Simulation summary

Task: estimate the HSE06+D3(BJ) result for SnGe3S4Se4 (P222, orthorhombic).
Answer: theoretical energy gap 2.3 eV

Q: What does DFT (PBEsol) give for Br at the vanadium position (site 2 of 3) in Ba2V3O9 (barium vanadium oxide) (P2_1, monoclinic) (1 in 6)?
A: The total spin magnetic moment of the cell is 2 μ_B and the largest single-site spin moment (m_max) is 0.863 μ_B.

Q: What does DFT (r2SCAN) give for Sn3Ge4Se2Te5 (Cm, monoclinic)?
A: The a is 7.863 Å, the cell length b is 4.243 Å, the unit cell dimension c is 24.51 Å and the lattice parameter β (conventional cell) is 98.37 degrees.

Q: What does hybrid DFT (HSE06) give for a (11-20)-oriented V2CGe surface (P6_3/mmc, hexagonal) (4.5 Å film) (remark: doubtful: it includes the strain energy of another functional's geometry)?
A: The γ_surf is 2.6 J m-2.

Q: What does DFT (r2SCAN) give for a (11-20)-oriented InGeGaTe3 surface (P3m1, trigonal) (8.4 Å film)?
A: The work function is 4.6 eV.

Task: estimate the BEEF-vdW result for Ag at the Cu position (site 1 of 2) in enargite-type copper selenophosphate (1 in 12) (remark: doubtful: it includes the strain energy of another functional's geometry).
Answer: substitutional energy 0.1 eV

Q: What does DFT (r2SCAN) give for a (11-20)-oriented surface of SrLa2P (strontium lanthanum phosphide) (R3m, rhombohedral) (6.1 Å film)?
A: The theoretical energy gap is 0.0 eV.

Q: What does hybrid DFT (HSE06) give for MgCdSSe (Pmn2_1, orthorhombic)?
A: The formation energy per atom is -1.1 eV/atom.

Task: estimate the DFT (PBEsol) result for Cd substituting for Mg (12-fold site) in Mg2ScCu (C2/m) (1 in 16).
Answer: density of states N(E) averaged over approximately E_F ± 0.4 eV 0.674 states/eV per atom

Task: estimate the SevenNet-0 (machine-learned potential) result for BaMg2P2O8 (P-3, trigonal).
Answer: cell volume per atom 16 Å³/atom

Task: estimate the hybrid DFT (HSE06) result for the (010) surface of CrIrNi (P21/m) (10.4 Å film).
Answer: theoretical energy gap 0.0 eV

Q: What does DFT (PBEsol) give for Ta3Ni (Pm-3n)?
A: The density of states N(E) averaged over approximately E_F ± 0.4 eV is 1.015 states/eV per atom.

Task: estimate the mBEEF result for the (11-20) surface of BaInGe (P3m1) (9.1 Å film) (remark: doubtful: it includes the strain energy of another functional's geometry).
Answer: γ_surf 0.6 J m-2

Q: What does DFT (PBEsol) give for Cd substituting for Ga in SrAu2ZnGa (I-4m2) (1 in 5)?
A: The density of states N(E) averaged over approximately E_F ± 0.4 eV is 0.455 states/eV per atom.

Task: estimate the DFT (PBEsol) result for a (10-10)-oriented surface of Co-Pt-Ni compound CoPt2Ni (R-3m, rhombohedral) (7.7 Å film).
Answer: work function 5.2 eV

Q: What does hybrid DFT (HSE06) give for a (101)-oriented Ba4AsP surface (P4/mmm, tetragonal) (13.2 Å film)?
A: The theoretical energy gap is 0.0 eV.